First-principles data

[PET-OMat-S (machine-learned potential)] Cd2Mg5S7 (R3m): c44 = 17.15 GPa, polycrystalline Poisson's ratio ν (Hill average) = 0.345, longitudinal wave speed c_L in a polycrystal = 5.279 km s⁻¹, S-wave velocity of the polycrystalline material = 2.566 km s⁻¹, elastic Debye temperature θ_D = 297.7 K
[r2SCAN+D3(BJ)+SOC] CsScS2 (P63/mmc): cell volume per atom = 25.4 Å³ per atom
[PBEsol] tetragonal InAl4As4Sb (I-4m2, tetragonal), (001) plane strained biaxially by +0.8%: directionally averaged hole effective mass (harmonic mean) = 0.171 m_0, strain energy per atom = 0.900 meV per atom, mean in-plane stress σ_∥ (positive = tensile) = 0.723 GPa
[optPBE-vdW] orthorhombic Cr2TaNbC4 (Imma, orthorhombic), Imma-ordered, unlike-pair fraction 46%: average DOS within approximately ±0.4 eV of the Fermi level = 0.559 states/eV per atom, near-E_F spin polarization = 29.44 %, largest on-site spin moment = 1.797 Bohr magnetons